Calculations on the 180° domain wall on (31-40) in wurtzite InN (an IDB* with a kink every 3½ cells, whose step moves those kinks, at +4% biaxial strain across the polar axis) with r2SCAN+rVV10 (remark: one structure has almost no gap) yield a mean In bond length inside a domain of 2.195 Å, an In mean bond length (domain wall) of 2.196 Å and an average In bond length at the saddle point of domain-wall motion of 2.203 Å.
Calculations on an α-PbO$_2$-type TiO$_2$ supercell of 8 formula units with 2 Ti replaced by In and another 2 by Sb (most stable of the configurations tested, unstressed C2/c structure) with r2SCAN+rVV10 (remark: not checked against measurements; the α-PbO2-type cell's phonons weren't tested) yield a mean bond distance around In of 2.159 Å, an In effective coordination number of 5.8, a mean bond distance around Ti of 1.948 Å, a Ti effective coordination number of 5.7, a mean bond distance around Sb of 1.987 Å and a Sb effective coordination number of 6.